According to r2SCAN meta-GGA, RhAg2Zn3 (Cmmm) has a plasma frequency of 5.95 eV, a rms Fermi velocity of 8.67 ×10⁵ m/s, a resistivity times mean free path of 13.1 ×10⁻¹⁶ Ω m², a lowest plasma frequency of 5.32 eV, a highest plasma frequency of 7.01 eV and a resistivity times mean free path along best axis of 9.96 ×10⁻¹⁶ Ω m².
According to r2SCAN meta-GGA, InZnSr3 (Cmcm) has a plasma frequency of 2.48 eV, a rms Fermi velocity of 3.58 ×10⁵ m/s, a resistivity times mean free path of 32.5 ×10⁻¹⁶ Ω m², a lowest plasma frequency of 2.30 eV, a highest plasma frequency of 2.74 eV and a resistivity times mean free path along best axis of 29.2 ×10⁻¹⁶ Ω m².